Computed values

Compound, Space group, System, Method, Result
tetragonal RuMo2Ti2, "I4/mmm, tetragonal", -2.4% [100] uniaxial strain, MACE-MPA-0 (machine-learned potential), "energy relative to the unstrained cell 10.03 meV/atom; uniaxial stress, positive in tension -8.644 GPa"
tetragonal Pb3Ge2Sn, "I-4m2, tetragonal", -2.25% (001) biaxial strain, DFT (r2SCAN), computed band gap 0.00 eV